With r2SCAN, we obtain for L11 AgPt in #166 an unscreened Drude plasma frequency ħω_p of 7.14 eV, a minimum unscreened plasma energy over polarizations of 5.54 eV, an energy of the lowest plasmon mode of 23.57 eV, a −ε_1/ε_2 at 633 nm of 0.59, an α_s (opaque sample) of 31 % and a visible light transmission (VLT) through a 10 nm film of 31 %.